NaKB10C2 (I4mm) by an optimally tuned hybrid => calculated band gap 2.20 eV